Calculated properties

rev-vdW-DF2 gives atomic N on the Rh(111) surface (the most weakly bound atom of an adsorbed layer of 10.6 N atoms/nm² (6 per cell), with the others left on the surface, most stable site) (remark: metastable, as a structure with two adatoms bonded lies lower) a wavenumber ν̃ of the lowest of three localised nitrogen vibrations in a static lattice of 456 cm-1, a frequency ν of the second stiffest of the three localized N modes with the host held fixed of 507 cm-1 and a ν_max(N) (highest of 3 modes, fixed host) of 549 cm-1. rev-vdW-DF2 predicts that interstitial nitrogen just below the silicon-terminated (021) surface of ZrSi₂ (axes c < a < b, 1.6 N atoms/nm², most stable site up to 2.58 Å deep) (remark: a host atom moved far off its site) has a wavenumber ν̃ of the lowest of three localised nitrogen vibrations in a static lattice of 238 cm-1, a frequency ν of the second stiffest of the three localized N modes with the host held fixed of 316 cm-1 and a ν_max(N) (highest of 3 modes, fixed host) of 610 cm-1. DFT (r2SCAN) gives an extra N atom in amorphous Ru50Ta50 (in one cell, at the most stable site, with nearby atoms Ta 2.04, Ta 2.06, Ru 2.09, Ta 2.09, Ta 2.17 Å away) (remark: a learned potential made the glass) a wavenumber of the lowest of three localised nitrogen modes in a rigid host of 430 cm-1, a median of the three nitrogen vibration frequencies in the frozen-host approximation of 573 cm-1 and a nitrogen vibrational wavenumber in the fixed host (highest of three modes) of 671 cm-1. rev-vdW-DF2 gives subsurface interstitial N under the ferromagnetic Co(0001) surface (2.1 N/nm², most stable site at depth ≤ 2.15 Å) a wavenumber ν̃ of the lowest of three localised nitrogen vibrations in a static lattice of 501 cm-1, a frequency ν of the second stiffest of the three localized N modes with the host held fixed of 548 cm-1 and a ν_max(N) (highest of 3 modes, fixed host) of 552 cm-1. DFT (r2SCAN) gives an extra N atom in amorphous Ti42Si8N50 (in one cell, at the highest saddle of the easiest endless path, with nearby atoms N 1.39, Ti 2.02, Ti 2.02, Ti 2.13, Ti 2.17 Å away) (remark: a learned potential made the glass; no mode is imaginary here, as the unstable one also moves the host) a wavenumber of the lowest of three localised nitrogen modes in a rigid host of 233 cm-1, a median of the three nitrogen vibration frequencies in the frozen-host approximation of 533 cm-1 and a nitrogen vibrational wavenumber in the fixed host (highest of three modes) of 827 cm-1. rev-vdW-DF2 gives atomic nitrogen incorporated interstitially just below the (111)-oriented Mo surface (1.9 × 10¹⁴ N atoms/cm², most stable position in the 2.15–4.3 Å depth range) a wavenumber ν̃ of the lowest of three localised nitrogen vibrations in a static lattice of 385 cm-1, a frequency ν of the second stiffest of the three localized N modes with the host held fixed of 414 cm-1 and a ν_max(N) (highest of 3 modes, fixed host) of 812 cm-1. rev-vdW-DF2 gives atomic N on the Al-terminated θ-CuAl2(001) surface (lowest-energy site at a coverage of 1.4 N/nm²) a wavenumber ν̃ of the lowest of three localised nitrogen vibrations in a static lattice of 458 cm-1, a frequency ν of the second stiffest of the three localized N modes with the host held fixed of 516 cm-1 and a ν_max(N) (highest of 3 modes, fixed host) of 596 cm-1. DFT (r2SCAN) gives a single N atom inserted into amorphous Ta₄N₅ (in one cell, at the highest saddle of the easiest endless path, with nearby atoms N 1.47, Ta 2.04, Ta 2.20, Ta 2.32, Ta 2.49 Å away) (remark: a learned potential made the glass; no mode is imaginary here, as the unstable one also moves the host) a wavenumber of the lowest of three localised nitrogen modes in a rigid host of 312 cm-1, a median of the three nitrogen vibration frequencies in the frozen-host approximation of 420 cm-1 and a nitrogen vibrational wavenumber in the fixed host (highest of three modes) of 715 cm-1.